{"compound": "cyclo[C(C(CH2)2)CH(O)CHC(CH2)CHCH]_ad → cyclo[C(C(CH2)2)CH(O)CHC(CH)CHCH]_ad + H_ad on the (0001) surface of Ru", "method": "RPBE//rev-vdW-DF2", "E_a from the adsorbed reactant [eV]": 1.11}
{"compound": "scission of surface-bound Al(CH3)2Br into surface-bound Al(CH3)Br and CH3 on Mo(321)", "method": "rev-vdW-DF2", "remark": "this method missed its lab check; the saddle is mainly another motion than the bond's breaking; further bonds break past the saddle", "E_a from the adsorbed reactant [eV]": 0.04, "transition-state level on the energy profile, with the gas-phase reactant as zero [eV]": -2.85}
{"compound": "H-transfer step from adsorbed CH2CHC(O)CHCHC to the Rh(211) surface, CH2CHC(O)CHCHC* → CH2CHC(O)CHCC* + H*", "method": "RPBE//rev-vdW-DF2", "E_a from the adsorbed reactant [eV]": 0.69}